DFT results

| compound | symmetry | system | method | remark | result |
|---|---|---|---|---|---|
| H$_{3}$PO$_{4}$-mediated Si–O bond scission in the SiO$_{2}$ model cluster Si(OH)F$_{2}$-OSiH$_{3}$ in water | - | cluster-continuum, 1 added explicit waters, etchant at 1 M, addition–elimination via an adduct | ωB97M-V/SMD//B3LYP-D4 | this method missed its lab check; the change with temperature is unreliable | largest free energy barrier at 80 °C measured from the reactants or any preceding minimum 63.1 kJ mol⁻¹; log10 k (Eyring, per bond, k in s⁻¹, 80 °C, 1 M etchant) 3.5; largest free energy barrier at 160 °C measured from the reactants or any preceding minimum 78.2 kJ mol⁻¹; log10 k (Eyring, per bond, k in s⁻¹, 160 °C, 1 M etchant) 3.5 |
| perovskite BaTiO3 with 3 La for Ba and 3 Al for Ti in 8 formula units | - | one quasi-random cell, stress-free, space group Cm, pseudocubic axes a ≤ b ≤ c, single domain at 0 K and fixed strain | DFT (PBEsol) | the same calculation in r2SCAN+rVV10 missed its lab check; a very soft mode makes the permittivity uncertain along one axis; functionals disagree over twofold along one direction; the cell is polar, so this may be a frozen ferroelectric's response | mean static dielectric constant ε$_{0}$ 274; static ε$_{r}$ (E ∥ a) 68.2; static dielectric constant along b 376; total (ionic + electronic) dielectric constant in the c direction 376 |
| α-cristobalite SiO$_{2}$(101) surface with 4.9 NH$_{2}$ groups per nm² | - | Hf atom (bonded to 4 Cl, and to N and O of the surface) of intact adsorbed HfCl4, coverage 0.61 × 10¹⁴ cm⁻² | HSE06 ΔSCF on r2SCAN+rVV10 geometries | not checked against measurements; one of several forms of this termination; the surface is metastable, as it has a lower form; less sure for a transition metal in a compound | Hf 4f7/2 BE shift from Hf with 4 bonded Cl neighbors in HfCl$_{4}$ vapor -2.41 eV |
| H-terminated Ge(110) (one H per top Ge) with 26.5 O per nm² adsorbed | - | removal of one surface atom as Ge(g), A = 1.36 nm² per surface cell | RPBE//r2SCAN+rVV10 | not checked against measurements; a rebuilt layer, which a real surface needn't reach; an upper bound | lowest-energy removal cost among the sites examined, any ligands taken off the surface 4.54 eV |
| bare, unpassivated ($\bar{1}$11) surface of the monoclinic polymorph of ZrO$_{2}$ | - | C atom (bonded to 3 H and C; one of 6 alike) of intact adsorbed SiH2(NHtBu)2, coverage 0.75 × 10¹⁴ cm⁻² | r2SCAN on r2SCAN+rVV10 geometries | - | Bader charge on C in the ground state -0.04 e; net Bader charge of the core-ionized carbon atom, core-hole charge included -1.11 e; adsorbate's uptake of Bader electrons in response to core ionisation (overstates the charge transfer) 0.12; spread of initial-state C 1s binding-energy shifts over like sites (maximum minus minimum) 0.36 eV |
| wurtzite CdSe, space group P6₃mc (No. 186), doped with Al at 2.78% of the Cd sites (4.9×10^20 cm^-3) | - | neutral dopants in a periodic supercell, lattice constants fixed at the undoped r2SCAN+rVV10 values, without SOC | r2SCAN meta-GGA | not checked against measurements | shift of the valence band maximum on doping, referenced to the host atomic cores -0.040 eV; VBM spectral weight 93 %; Al-projected weight of the valence-band edge 0.1 %; energy shift of the bottom of the conduction band on doping, with the cores of the host atoms lined up -0.063 eV; retained spectral weight at the conduction band minimum (CBM) 99 %; percentage contribution of aluminum to the conduction band minimum (CBM) 1.4 % |
| diamond cubic Si | Fd-3m | C on Si's site next to interstitial Fe, net spin 3 μB at charge +1 and 2 μB at charge 0, in a metastable form at charge +1 | HSE06 hybrid DFT | the pair isn't bound at some charges | (1+/0) CTL above the VBM 0.73 eV; (1+/0) CTL below the CBM 0.41 eV |
| bare 4H-polytype SiC(11$\bar{2}$0) | - | surface Si atom (bonded to 3 C, and to O of the adsorbate; 0.1 Å above the adsorbate-free surface's top heavy atom) beside reacted H2O (split into OH (on Si) and H (on C)), coverage 0.93 × 10¹⁴ cm⁻² | r2SCAN on r2SCAN+rVV10 geometries | other products may be lower | Bader charge on Si in the ground state 2.91 e; net Bader charge of the core-ionized silicon atom, core-hole charge included 2.26 e |
| rock-salt MgO | - | rhenium substituting for magnesium, charge state -1, free-carrier scattering neglected | HSE06 (partly with r2SCAN force constants) + T-matrix and Boltzmann transport | the same calculation in r2SCAN missed its lab check on dopants that give free carriers; the defect's scattering is probably a little low | lattice thermal conductivity (LTC) with 1 × 10^17 defects/cm^3 at T = 300 K 54.8 W/(m K); κ$_{ph}$ (T = 300 K, n$_{def}$ = 1 × 10¹⁸ cm⁻³) 54.2 W/(m K); lattice thermal conductivity κ$_{l}$ (300 K, 1e19 defects/cm³) 49.9 W/(m K); lattice thermal conductivity at 300 K for a defect concentration of 1 × 10²⁰ cm⁻³ 33.5 W/(m K); κ$_{lat}$(300 K) at a defect concentration of 1×10²¹ cm⁻³ 12.1 W/(m K) |
| NV | P$\bar{6}$m2, hexagonal | Nb solute, Δμ$_{i}$ ≤ 0 and vacancy E$_{f}$ ≥ 0 as the only bounds on the rich limits, no limits from other compounds | RPBE on r2SCAN geometries | not checked against measurements | equilibrium E$_{a}$ for interstitial diffusion from the ground-state site, V-rich 11.62 eV; equilibrium E$_{a}$ for interstitial diffusion from the ground-state site, N-rich 13.57 eV |
| wurtzite ZnO | P63mc | Ba on Zn's site, neutral, 1e20 defects/cm³ | HSE06 (partly with r2SCAN force constants) + T-matrix and Boltzmann transport | the same calculation in r2SCAN missed its lab check; the longest shear waves are probably too slow | average mass-only phonon-defect scattering rate at 0.5 THz 0.014 ns⁻¹; average mass-only phonon-defect scattering rate at 1 THz 0.24 ns⁻¹ |
| cubic O$_{3}$Y$_{2}$ | - | nitrogen–vacancy defect pair (N$_\text{O}$–V$_\text{Y}$), charge -3, spin 1/2, on the Y site with 6 O at a mean 2.28 Å, about C1 symmetry, nucleus: O with 4 Y at 2.22 to 2.38 Å, 2.89 Å from the atom with the most spin | HSE06 hybrid DFT | - | integrated p spin density inside the atomic PAW sphere 0.015 electrons |
| hydroxyl-covered β-Ga$_{2}$O$_{3}$(010) slab with 5.8 terminal and 5.8 bridging OH per nm² of surface | - | C atom (in CHO2; bonded to H and 2 O) of the adsorbed product of the step OH* + HCOOH → O2CH* + H2O, coverage 0.73 × 10¹⁴ cm⁻² | r2SCAN on r2SCAN+rVV10 geometries | the product may have lower forms | Bader charge on C in the ground state 1.62 e |
| bare Cu(111) | - | reaction F* + BF2* → BF3 (ligand's removal by a reducing agent's fragment; following BF3 → BF2* + F*; the grafted B is bonded to two Cu of the surface), 0.88 nm² cell | transition-state theory on r2SCAN+rVV10 | not checked against measurements | log10 of the rate constant in s⁻¹ at 100 °C 8.7; log10 of the rate constant in s⁻¹ at 200 °C 9.5; log10 of the rate constant in s⁻¹ at 300 °C 10.1; log10 of the rate constant in s⁻¹ at 400 °C 10.4 |
| Ru substituting for Al at the Σ5 (310)[001] symmetric tilt grain boundary in θ-CuAl2 | - | 2.2 solute atoms per nm² | r2SCAN meta-GGA | may include another fault beside the boundary | shortest ruthenium-aluminum distance 2.53 angstrom; shortest ruthenium-copper distance 2.65 angstrom; Δδ$_{n}$ (normal expansion, relative to clean GB) -0.10 angstrom |
| H-transfer step from adsorbed CHCCCHO to the Ir(100) surface, CHCCCHO* → CHCCCO* + H* | - | - | RPBE//rev-vdW-DF2 | not checked against measurements | ΔE of reaction with adsorbates at infinite separation -0.40 eV |